DFT results

HSE run on C on Si's site with added F near the interface of SiO2 on the polar faces of 4H-SiC, 3.2 Å into the 4H-SiC from interface 1, the Si face, (0001), of 4H-SiC against SiO2 (remark: one site in one model; includes a wider rearrangement of the stack; its depth differs with its charge; this method missed its lab check) finished: Fermi level above the 4H-SiC VBM at which charge states +3 and +1 have equal formation energy = 0.46 eV